Within HSE06 (relaxed in HSE06), interstitial N2 in a-InGaZnO with In:Ga:Zn = 4:2:3 (remark: a learned potential made the glass; not checked against measurements; a lower hop is often missed; one hop doesn't show how mobile it is) is found to have a standard deviation of the lowest single-hop N2 migration barrier over void-adjacent sites in charge state 0 of 0.66 eV.

An ordered monolayer of the amine C18H39N (R-NH2 → RNH2*, R = octadecyl) on clean α-Al2O3(1-102) surface (4.11 molecules per nm², 1 per cell) was studied in rev-vdW-DF2 (remark: this kind of calculation missed its lab check; such changes were mostly too negative), where its ΔΦ (vacuum level shift, no band bending) equals -2.17 eV.

the homogeneous gas-phase protolytic reaction between RuO(NH2)2F2 and NH3 producing RuO(NH2)3F and HF was studied in CCSD(T)//ωB97X-D3(BJ) (remark: the same calculation in ωB97M-V missed its lab check on transition metals' reaction enthalpies), where its enthalpy change from reactants to products at 298 K equals -9.0 kJ/mol.

gaseous Cr(CO)5(NH3) (name: amminepentacarbonylchromium) was studied in ωB97M-V//ωB97X-D3(BJ), where its contribution of carbon 2p atomic orbitals to the molecular orbital holding the excess electron in the dissociated anion equals 39 %, its contribution of chromium 3d atomic orbitals to the molecular orbital holding the excess electron in the dissociated anion equals 29 %, its contribution of oxygen 2p atomic orbitals to the molecular orbital holding the excess electron in the dissociated anion equals 19 %, its contribution from outside the free atoms' occupied shells to the added electron's orbital in the fragmented anion equals 5 % and its r_rms of the excess-electron orbital (fragmented anion) equals 2.0 Å.

Within r²SCAN+rVV10, the reaction InMe3 → InMe2* + Me* (dissociative adsorption) on bare Cu2O(111) (1.24 nm² cell) (remark: the reference surface relaxed to a lower form; the surface rearranged as it relaxed) is found to have a zero-point energy correction to the transition-state energy relative to the separated reactants of -0.05 eV and a ΔZPE of reaction from the separated reactants to the product of 0.00 eV.

Within HSE06 on r²SCAN geometries, a Zn atom (bonded to 4 O; to 5 O without the defect; 2.53 Å from the defect) at an O vacancy with one H 3.4 Å away (charge -1; as H on metal; the missing O was bonded to 2 In, 1 Ga and 1 Zn; the metals nearest to the vacant site are In at 1.9 Å, In at 1.9 Å, In at 2.5 Å, Zn at 2.5 Å and Ga at 3.3 Å) in amorphous In-Ga-Zn oxide (In:Ga:Zn = 3:1:1) (remark: such values missed their lab check; a learned potential made the glass; metals trap two of the electrons, and in HSE06 such forms are almost never as stable as charge +1) is found to have a zinc-67 quadrupolar coupling C_Q of 34.0 MHz.

gaseous As(CF3)3 (name: tris(trifluoromethyl)arsine) was studied in binary-encounter-Bethe (BEB) theory on G0W0 levels//ωB97X-D3(BJ) (remark: not checked against measurements), where its ⟨σ_ion v⟩ for Maxwellian electrons at kT_e = 2 eV equals 7.8e-17 m³/s, its ⟨σ_ion v⟩ for Maxwellian electrons at kT_e = 3 eV equals 9.8e-16 m³/s, its ⟨σ_ion v⟩ for Maxwellian electrons at kT_e = 5 eV equals 9.7e-15 m³/s and its ⟨σ_ion v⟩ for Maxwellian electrons at kT_e = 10 eV equals 7.4e-14 m³/s.

Within DFT-r2SCAN, vacancy-assisted Sn migration in hexagonal Pd2Si (P-62m) (on Pd's site, paired with a vacancy of Pd) (remark: this method missed its lab check; an upper bound) is found to have an activation energy for diffusion with a frozen-in vacancy concentration of 0.99 eV.

Within DFT-r2SCAN, polar orthorhombic (Pca21) HfO2 with Ba on 6.25% of the cation sites and compensating vacancies on 3.12% of the O sites ((001) film at 0% biaxial strain, one quasi-random Hf30Ba2O62 cell, lowest unconstrained path found for polarization reversal in 32 formula units) (remark: not checked against measurements) is found to have a polarization reversal barrier of 30.6 meV per formula unit.

Within DFT-r2SCAN, the 72 Ga atoms in Ga2O3 in the amorphous phase (defect-free, quenched sample 8) (remark: such values missed their lab check; a learned potential made the glass) is found to have an average magnitude of the ⁷¹Ga quadrupole coupling constant C_Q over all Ga atoms of 17.0 MHz, a mean absolute ⁷¹Ga C_Q of the 38 GaO4 sites of 17.3 MHz, a mean absolute ⁷¹Ga C_Q of the 28 GaO5 sites of 17.4 MHz and a mean absolute ⁷¹Ga C_Q of the 6 GaO6 sites of 13.2 MHz.

Within DFT-HSE06, a Sr–F defect pair (Sr_Hf–F_O) in HfO4Zr (Pc) (polar orthorhombic phase, Hf and Zr in alternate (001) planes, charge 0, spin 1/2, on the O site with 2 Hf and 1 Zr at a mean 2.11 Å, about C1 symmetry, nucleus: F with 1 Zr at 2.15 Å, 1 Hf at 2.17 Å, 1 Sr at 2.25 Å and 1 O at 2.35 Å, part of the defect, 5.23 Å from the atom with the most spin) (remark: this charge is never the stable one; the defect's images may have set the spin's place) is found to have a net spin within the atom's Voronoi cell of 0.001 electrons.

Within HSE06//r²SCAN+rVV10, the reaction HF(g) → HF(surface, split or whole) on rearranged fluorinated h-La2O3(0001) (with F) plus 5.0 nm⁻² of adsorbed HF (1.20 nm² cell) (remark: not checked against measurements; a rebuilt layer, which a real surface needn't reach) is found to have an average ΔE of reaction over the coverage range from zero to the present coverage of -1.48 eV and a ΔEr averaged over the coverage interval starting at 3.3 nm⁻² and ending at this coverage of -1.81 eV.

Within RPBE, diffusion of the pair of substitutional Mg and a vacancy on Ni sites along the (110) twin boundary in MnP-type NiSi (remark: not checked against measurements; the defect's lowest form includes an antisite, and might come apart; a path might leave an antisite behind) is found to have a migration energy barrier in the [001] direction of 1.95 eV, a migration energy barrier in the [1-10] direction of 1.95 eV, a lowest activation energy for migration along the boundary minus that in the bulk of -0.12 eV and a migration barrier in the easiest direction minus the bulk's, plus the segregation energy of -1.56 eV.

Within HSE06 ΔSCF on r²SCAN+rVV10 geometries, a surface O atom (bonded to 3 Hf, and to Zr of the adsorbate; 1.4 Å below the adsorbate-free surface's top heavy atom) beside the adsorbed product of the step O-H* + O-Zr(NMe2)3* → (O)2Zr(NMe2)2* + HNMe2 (earlier: Zr(NMe2)4 binds at O-H and loses NMe2 as HNMe2) on hydroxyl-covered monoclinic HfO2(-111) with OH densities of 2.3 nm⁻² (terminal) and 2.3 nm⁻² (bridging) (coverage 0.76 per nm²) (remark: its lab check passed, but had no case like this; the product may have lower forms) is found to have an O 1s binding energy (referenced to the vacuum level of the adsorbate-free surface, calibrated to one measured line) of 534.80 eV and a binding energy offset of the oxygen 1s photoemission peak from the substrate's own peak of -0.39 eV.

The reaction Sr* + 2 F* + 2 CF3COOH(g) → Sr vacancy + Sr(CF3COO)2(g) + 2 HF(g) at a top Sr atom (originally bonded to 7 F) on (111) SrF2 (1.29 nm² cell) was studied in HSE06-D3(BJ)//r²SCAN+rVV10 (remark: r2SCAN+rVV10 missed its lab check on which materials etch), where its overall reaction energy per removed atom equals 5.51 eV.

Within harmonic transition-state theory on optB88-vdW//rev-vdW-DF2, the decomposition of surface-bound H2 to 2 surface-bound hydrogen atoms on Rh(211) already carrying 5.6 Cl per nm² (1.07 nm² cell) (remark: the same calculation in rev-vdW-DF2 missed its lab check on clean surfaces' barriers) is found to have a log10 of the forward rate coefficient in s⁻¹ at 200 °C of 13.0, a log10 of the forward rate coefficient in s⁻¹ at 300 °C of 13.0, a log10 of the forward rate coefficient in s⁻¹ at 400 °C of 13.0, a log₁₀(k_−1/s⁻¹), reverse step, per site with θ = 1 for each reacting adsorbate, T = 300 °C of 9.4 and a log10 γ (reaction probability per gas-phase collision with the surface, no blocking by the layer, 300 °C) of -0.2.